Calculated properties

1. Ru(CH3)(CO)(a) → Ru(CH3)(a) + CO(a) on the ruthenium (0001) surface: r2SCAN+rVV10//rev-vdW-DF2 (remark: this method puts whole depositions too far uphill) ΔrE for separately adsorbed species -0.13 eV
2. amorphous InGaZnO4 of low density (5.24 g/cm³), In atom (neighbours O at 2.15, 2.21, 2.25, 2.30 and 2.48 Å; H at 1.76 Å; nearest metal Zn at 2.91 Å; 1.76 Å from the defect) at an O vacancy holding two H (charge 0; as two H on metals; the missing O was bonded to 2 Ga and 1 Zn; nearest metals Ga at 1.7 Å, Ga at 1.9 Å, Zn at 3.4 Å, In at 3.9 Å and Ga at 4.1 Å): LAK on r2SCAN geometries (remark: such values missed their lab check, which had only other elements; a learned potential made the glass; the sign means little, as η is near 1) ¹¹⁵In nuclear quadrupole coupling constant (C_Q) -296 MHz, EFG asymmetry parameter η 0.98
3. gas-phase reaction YCp3(OMe2) → YCp3 + Me2O: r2SCAN-D4//PBE0-D3(BJ) (remark: not checked against measurements) bond dissociation energy at 298 K (as an enthalpy) 47.9 kJ/mol
4. gaseous GeCl2(OiPr), name: dichloro(isopropoxo)germanium: ωB97M-V//ωB97X-D3(BJ) change in anion energy upon geometry optimization from the neutral structure -1.14 eV